First-principles data

an isolated Zr atom adsorbed at the B-type ledge of Ru(0001) (triangular microfacet geometry) was studied in transition-state theory on r2SCAN+rVV10 with PBEsol's prefactor (remark: this method missed its lab check on barriers; the slab's magnetism may be an artefact), where its intralayer hop rate per path on the terrace, 25 °C equals 840000 s⁻¹, its intralayer hop rate per path on the terrace, 100 °C equals 1.7e+07 s⁻¹, its intralayer hop rate per path on the terrace, 250 °C equals 5.4e+08 s⁻¹ and its intralayer hop rate per path on the terrace, 400 °C equals 3.7e+09 s⁻¹.
the isolated Fe adatom on Ni(111) at an A step (square microfacet) was studied in transition-state theory on RPBE (remark: the same calculation in r2SCAN+rVV10 missed its lab check on barriers), where its intralayer hop rate per path on the terrace, 25 °C equals 8.9e+10 s⁻¹.
Within transition-state theory on r2SCAN+rVV10, a single Fe atom adsorbed at a close-packed step of Ir(100) (remark: this method missed its lab check on barriers) is found to have an intralayer hop rate per path on the terrace, 25 °C of 3.9e-06 s⁻¹, an intralayer hop rate per path on the terrace, 100 °C of 0.017 s⁻¹, an intralayer hop rate per path on the terrace, 250 °C of 220 s⁻¹ and an intralayer hop rate per path on the terrace, 400 °C of 44000 s⁻¹.
a single Ag adatom at a B step (with a triangular microfacet) of Al(111) was studied in transition-state theory on PBEsol with r2SCAN+rVV10's prefactor (remark: the same calculation in r2SCAN+rVV10 missed its lab check on barriers; only a scale, as the barrier is under 3 kT), where its intralayer hop rate per path on the terrace, 25 °C equals 1.8e+11 s⁻¹, its intralayer hop rate per path on the terrace, 100 °C equals 2.7e+11 s⁻¹, its intralayer hop rate per path on the terrace, 250 °C equals 4.3e+11 s⁻¹ and its intralayer hop rate per path on the terrace, 400 °C equals 5.7e+11 s⁻¹.